Simulation summary

With MACE-MPA-0 (machine-learned potential), we obtain for ordered YTa0.5Nb0.5O4 (C2, monoclinic) a Hill shear modulus of 62.60 GPa, a modulus of elasticity (Hill average) of 163.6 GPa, a ν_H of 0.307, an aggregate compressional wave velocity V_P of 5.978 km s⁻¹, a S-wave velocity of the polycrystalline material of 3.155 km s⁻¹ and a Debye temperature derived from elastic moduli of 449.4 K. With MACE-MPA-0 (machine-learned potential), we obtain for Si6Ta2W (C222, orthorhombic) a Hill shear modulus of 174.7 GPa, a modulus of elasticity (Hill average) of 432.9 GPa, a ν_H of 0.239, an aggregate compressional wave velocity V_P of 7.374 km s⁻¹, a S-wave velocity of the polycrystalline material of 4.317 km s⁻¹ and a Debye temperature derived from elastic moduli of 590.5 K.